Formula  Space group  Case  Functional  Remark  Result
interstitial In in organosilicate glass (SiCOH) with a CH3/Si ratio of 2/3  -  q = +2, ensemble mean over amorphous models, lowest-energy site in each  r2SCAN  this method missed its lab check; the glass is a bond-switching model  d_min(In–X), X = any neighbouring atom 2.28 Å
Mo (molybdenum)  Im-3m  In replacing Mo at a ⟨100⟩ dislocation of edge character, Burgers vector b = ⟨100⟩, ξ = ⟨011⟩, glide on (011), linear defect density of 1 per 8.9 Å  PBEsol  -  d_NN(In) at the dislocation core 2.92 Å; Löwdin atomic charge of In at the dislocation core -0.87 e; separation between the most favourable binding site and the centre of the dislocation core 3.1 Å; excess Voronoi volume of its most stable site in the clean dislocation core 18.1 %
AlN (aluminum nitride)  P63mc  substitutional In on the Al site at a pure-edge threading dislocation (b = a), Burgers vector 1/3⟨11-20⟩, line along [0001], glide plane (1-100), core structure: 4 ring, one defect per 10.0 Å of line  r2SCAN  -  distance between In and its closest neighboring atom at the core, charge 0 2.26 Å; Löwdin charge on In at the dislocation core in charge state 0 1.01 e; separation between the most favourable binding site and the centre of the dislocation core in charge state 0 0.4 Å; excess Voronoi cell volume in the defect-free core at its preferred segregation site (charge state 0) 8.5 %
interstitial In in a-SiN:H with 20 at.% H  -  q = +2, ensemble mean over amorphous models, lowest-energy site in each  r2SCAN  this method missed its lab check; the glass is a bond-switching model; the guest binds to a flaw of the glass in some cells  d_min(In–X), X = any neighbouring atom 2.23 Å